[transition-state theory on rev-vdW-DF2//r2SCAN+rVV10 (no better than guessing on published processes)] bare TiN(100) surface relative to an amorphous Si3N4 surface with NH2 and NH densities of 4.3 and 4.3 nm⁻², initial uptake of (1-ethyl-1,4-cyclohexadiene)(ethylbenzene)ruthenium after the inhibitor aniline (100 Pa; a layer with a one-molecule gap in each cell wherever it stays), precursor at 10 Pa (remark: this method missed its lab check on sticking probabilities; first steps on ideal surfaces, not a film's selectivity; one patch of a glass that a learned potential made; the limits are for a further step that takes 1 s or no time; the slab has a lower form; this approach missed its lab check on selectivity; uptake on Si3N4 is rough; uptake on TiN(100) is rough): lower limit of log10 of the uptake rate on TiN(100) over that on Si3N4 at 150 °C = -12.0, lower limit of log10 of the uptake rate on TiN(100) over that on Si3N4 at 250 °C = -9.4, lower limit of log10 of the uptake rate on TiN(100) over that on Si3N4 at 350 °C = -7.7, upper limit of log10 of the uptake rate on TiN(100) over that on Si3N4 at 150 °C = -5.9, upper limit of log10 of the uptake rate on TiN(100) over that on Si3N4 at 250 °C = -5.2, upper limit of log10 of the uptake rate on TiN(100) over that on Si3N4 at 350 °C = -4.7